GGA-PBEsol gives ML SnTe (structure type: SnS) (at +2% strain along the zigzag axis with the other axis held, in a form that is relaxed from a start with the two planes slid opposite ways, and the metals close together between the chalcogens, on the polar form's lattice) (remark: not checked against measurements; the gap closes, so it's sensitive to the k-mesh; it has no polar well) a ΔE vs. the polar structure of 290.50 meV per 4-atom cell.

DFT-LDA predicts that an SnS-type monolayer of GeS (at -4% biaxial strain, in a form that is relaxed from a start with the two planes slid opposite ways, and the metals close together between the chalcogens, on the polar form's lattice) (remark: not checked against measurements) has a ΔE vs. the polar structure of 102.98 meV per 4-atom cell.

DFT-LDA gives a monolayer of SnS-type PbGeSe$_{2}$ whose upper sublayer holds Ge and Se and whose lower sublayer holds Pb and Se (zigzag-polarized form, at the polar phase's lattice) (remark: not checked against measurements) a ΔE vs. the polar structure of 46.89 meV per 4-atom cell.

GGA-PBEsol predicts that ML SnSe (structure type: SnS) (at +4% strain along the armchair axis with the other axis held, in a form that is relaxed from a start with the two planes slid opposite ways, and the metals close together between the chalcogens, on the polar form's lattice) (remark: not checked against measurements) has a ΔE vs. the polar structure of 241.65 meV per 4-atom cell.

HSE06 on r2SCAN+rVV10 geometries gives a SnS-type PbGeSSe monolayer with Ge and Se on top and Pb and S on the bottom (paraelectric phase, on the ferroelectric lattice) (remark: not checked against measurements) a ΔE vs. the polar structure of 114.50 meV per 4-atom cell.

r2SCAN+rVV10 gives an SnS-type monolayer of SnS (at +1% biaxial strain, in a form that is relaxed from a start with the two planes slid opposite ways, and the metals close together between the chalcogens, on the polar form's lattice) (remark: not checked against measurements) a ΔE vs. the polar structure of 366.41 meV per 4-atom cell.